Compound; Space group; Case; Theory; Result; expt.
orthorhombic TiSnBa2O6; Pmm2, #25; -; GGA-PBEsol; volume per atom 13.4 Å³/atom; -
fcc Cu; -; -; GGA-PBEsol; "density of states N(E) averaged over approximately E_F ± 0.2 eV 0.298 states/eV per atom; average Fermi velocity 10.94 10⁵ m/s; intraband plasma frequency ω_p (isotropic average) 9.070 eV; direction-averaged ρλ 6.577 10⁻¹⁶ Ω m²"; plasma energy 9.3 eV (bulk, Drude parameter)
Na3OI; Pm-3m; -2.4% biaxial strain in the (001) plane; SevenNet-0 (machine-learned potential); "E(ε) − E(0) 5.630 meV atom⁻¹; avg. in-plane stress (+ = tension) -1.873 GPa"; -
trigonal MgPbSeTe; P3m1, #156; P = 3 GPa; GW (G₀W₀@PBE); computed band gap E_g 1.13 eV; -